Simulation summary

DFT-PBEsol gives AgCu4Zr (F-43m) a compression modulus of 158 GPa.

r²SCAN+rVV10 gives 1T-TiTe2 (P-3m1) an energy cost of exfoliation per unit area (ΔE_exf) of 22.48 meV/Å².

r²SCAN+rVV10 predicts that a NbRuO4(1 1 2) slab (I4_1md) has a surface energy of 1.7 J/m^2.

DFT-r2SCAN predicts that the (20-21) surface of SrPt5 (P6/mmm) has a work function of 4.2 eV.

DFT-r2SCAN predicts that L12 Zn3Ti (Pm-3m) has a magnetic moment of 0.0 μB per atom.

DFT-r2SCAN predicts that TaZn2N3 (Cmc2_1) (anion: N) has an energy change on hydrolysis to give NH3 of -1.02 eV per H₂O.

DFT-r2SCAN gives Ge5Te6 (C2/m) an average volume per atom of 28 A^3/atom.

DFT-r2SCAN gives a Zr6MgN(-1 1 2) slab (P-1) a surface energy of 1.5 J/m^2.

DFT-r2SCAN predicts that an Al2NiCo(1 0 2) slab (P4/mmm) has a ΔE_C* (r2SCAN) of 1.831 eV, a CH3 adsorption energy using the regularized-restored SCAN (r²SCAN) functional of 0.42 eV and an atomic carbon adsorption energy minus CH3 adsorption energy from the r²SCAN meta-GGA of 1.41 eV.

the study of doping limits (r²SCAN, against HSE06's band edges) predicts that TiSnSe3 (Pnma) has an E_CBM − E_pin for n-type doping of -0.139 eV.

DFT-r2SCAN predicts that a Ni9MgLa2(01-18) slab (R3m) has a surface energy of 1.6 J/m^2.

r²SCAN+rVV10 predicts that AlAsO4 (I-4) has an effective mass of electrons of 0.55 m_0.

r²SCANh predicts that Ag23AuP8O32 (I-4) has a computed band gap Eg of 1.2 eV.

the study of doping limits (r²SCAN+rVV10, against HSE06's band edges) predicts that CdCu2SiTe2Se2 (Fmm2) has an E_CBM − E_pin for n-type doping of 0.61 eV and a p-type Fermi level limit above Ev of -0.11 eV.

DFT-HSE06 predicts that Li5BrCl4 (R-3m) has a computed minimum direct band gap of 6.40 eV.

DFT-HSE06 gives ZnTaO3 (P-1) an enthalpy of formation of -2.3 eV atom⁻¹.

RPBE predicts that Pd4Se (P-421c) has a RPBE adsorption energy of H of -0.39 eV, a RPBE-calculated adsorption energy E_ads for OH of 0.61 eV and an energy of adsorption of H minus that of OH using the Hammer–Hansen–Nørskov revised PBE (RPBE) functional of -1.00 eV.

PBE0 gives FeSi17N24 (Pm) an enthalpy of formation of -1.1 eV atom⁻¹.

r²SCAN+rVV10 gives β-NiC2O4 a volumetric mass density of 3.66 g/cm3, a formation energy ΔEcp relative to the most competing phases of 89 meV per atom and a cohesive energy Ec of 5.78 eV atom⁻¹.

DFT-r2SCAN gives V4Cs2O9 (I-42d) a largest atom-resolved magnetic moment of 0.65 μ_B, a volume magnetization μ0M of 0.00 T and an energy advantage of parallel spin alignment over the best alternative arrangement of -11 meV per magnetic atom.

DFT-r2SCAN predicts that MnGdTeO6 (C2/c) has a shear modulus of 66 GPa and a modulus of elasticity of 173 GPa.

r²SCAN+rVV10 predicts that 1T-RhTe2 has a depth of the highest occupied state below the vacuum level in an isolated layer of 5.20 eV, a vacuum-level shift from one side of a freestanding layer to the other of 0.00 eV, a computed Eg(monolayer) − Eg(bulk) of 0.00 eV, a 2D magnetization M2D of a freestanding layer of 0 μB per nm² and an energy cost of exfoliation per unit area (ΔE_exf) of 44.7 meV/Å².

DFT-r2SCAN predicts that SrZr8Nb7C16 (P-1) has a magnetic moment of 0.0 μB per atom.

DFT-r2SCAN gives YFe4Ge2 (Pnnm) a volumetric mass density of 7.20 g/cm3, a formation energy ΔEcp relative to the most competing phases of 42 meV per atom, a cohesive energy Ec of 4.66 eV atom⁻¹ and a DOS at EF of 0.47 per eV per atom.

r²SCAN+rVV10 predicts that In2GeSe4 (I222) has a shear modulus of 14 GPa and a modulus of elasticity of 34 GPa.

r²SCAN+rVV10 gives La5RhSb2 (Pnma) an enthalpy of formation of -1.0 eV atom⁻¹.

DFT-r2SCAN predicts that MnGa2 (P-1) has a largest atom-resolved magnetic moment of 3.50 μ_B, a volume magnetization μ0M of 0.00 T, a modulus of the electron spin polarization P(EF) of 0.00 % and an energy advantage of parallel spin alignment over the best alternative arrangement of -178 meV per magnetic atom.

DFT-r2SCAN gives SnCdK2Te4 (I-42m) a compression modulus of 18 GPa.

DFT-r2SCAN gives SnCoEr (Pnma) a volumetric mass density of 9.36 g/cm3, a formation energy ΔEcp relative to the most competing phases of 27 meV per atom and a DOS at EF of 0.53 per eV per atom.

DFT-r2SCAN gives Sc6CoNi2 (I4/mcm) a magnetic moment of 0.0 μB per atom.

DFT-r2SCAN predicts that a HfGe11N16(2 0 -1) slab (Pm) (remark: may be polar) has a surface energy of 1.7 J/m^2.

r²SCAN+rVV10 gives Sn5SbTe4 (I4/m) a surface energy for the energetically favored orientation and termination of 0.35 J/m^2 and a work function of the most stable termination of the lowest-energy surface of 4.42 eV.